Crystal	Space group	Functional	Bulk modulus [GPa]
alpha-Sm2S3	Pnma	r²SCAN	83